[PBEsol] Ga2Al2N3Sb (Cmm2, No. 35): θ_D^el = 388.7 K
[r2SCAN] Al2SiS (I-42d): θ_D^el = 500.3 K
[PET-OMAD-S (machine-learned potential)] C2GeSi7 (Imm2, No. 44): θ_D^el = 611.2 K
[PBEsol] KInS (Pnma): θ_D^el = 190.8 K